Formula, Symmetry, Functional, Result
Ta2Sb, P4/nmm, r2SCAN+rVV10, formation energy -0.12 eV per atom
SiS2F12, R-3, r2SCAN+rVV10, shear modulus 8 GPa; Young's modulus 21 GPa